Calculated properties

| Compound | Symmetry | Case | Functional | Remark | Substitutional energy [eV] |
|---|---|---|---|---|---|
| PdPt3S4 | P42/m | Bi substituting for S, 1 in 16 | PET-MAD-S 1.6 (machine-learned potential) | - | 2.33 |
| Hf1 N4 O6 Ti5 | Cm, monoclinic | S replacing N (S_N) (site 1 of 4), 1-in-12 replacement | DFT-PBEsol | - | 1.07 |
| kesterite-type MgCu2SnSe4 | - | Ga replacing Sn (Ga_Sn), 1-in-4 replacement | DFT-PBEsol | - | -0.41 |
| calcium germanide (Ca5Ge3) | I4/mcm, tetragonal | Sb replacing Ge (Sb_Ge) (8-fold site), 1-in-12 replacement | AM05 | doubtful: it includes the strain energy of another functional's geometry | -1.34 |
| CdHg3STe3 | Pmm2 | Ag substituting for Cd, 1 in 4 | PET-OMat-S (machine-learned potential) | - | 1.06 |
| MgY2Ni9 intermetallic | C2/m, monoclinic | La replacing Y (La_Y), 1-in-6 replacement | DFT-r2SCAN | doubtful: it includes the strain energy of another functional's geometry | 0.50 |
| silver phosphide (Ag3P11) | Cm, monoclinic | Sn replacing P (Sn_P) (site 5 of 7), 1-in-22 replacement | MACE-MPA-0 (machine-learned potential) | - | 0.28 |
| Ti2Ni intermetallic | Fd-3m, cubic | La replacing Ti (La_Ti) (14-fold site), 1-in-16 replacement | MACE-MPA-0 (machine-learned potential) | - | 1.30 |
| hafnium nickel silicide (Hf3NiSi3) | C2/m, monoclinic | Ge replacing Si (Ge_Si) (next to 7 Hf, 1 Ni and 1 Si), 1-in-18 replacement | DFT-PBEsol | - | 0.39 |
| C15 TiCo2 | - | Pt replacing Co (Pt_Co), 1-in-16 replacement | DFT-PBEsol | - | -0.31 |
| Nb3Au intermetallic | Pm-3n, cubic | Li replacing Nb (Li_Nb), 1-in-24 replacement | r2SCAN+SOC | doubtful: it includes the strain energy of another functional's geometry | 0.51 |
| rubidium barium oxide (Rb2BaO2) | C2/m, monoclinic | Cl replacing O (Cl_O), 1-in-14 replacement | DFT-PBEsol | - | -1.28 |